DFT results

Q: What does rev-vdW-DF2 give for atomic N adsorbed on bare Ag(111) (coverage 0.87 per nm²)?
A: The shortest adsorbate–surface N–Ag distance is 2.07 Å.